DFT results

At the DFT-r2SCAN level, the (010) surface plane of cesium potassium osmium oxide (Cs$_2$K$_2$OsO$_4$) [C2/m] (film 9.6 angstroms in thickness) shows an IP of 2.52 eV.